Calculated properties

Calculations on a free-standing (100) film of 6 cation layers cut from polar orthorhombic (Pca21) Hf0.5Zr0.5O2 (polar axis c, Hf and Zr in alternate planes, 1×2 cell, bare, doped with 1 Zn for Hf and 1 O vacancy per 51 Å² cell, dopants in the second cation layer at the face with the lower vacuum level before doping) with LDA on r²SCAN+rVV10 geometries (remark: not checked against measurements) yield a ΔE_sol for host + wurtzite ZnO → doped host + monoclinic HfO₂ of 0.757 eV per Zn and a vacuum-level step of the doped film minus that of the undoped film (each as the originally higher-level face minus the other) of -0.35 eV.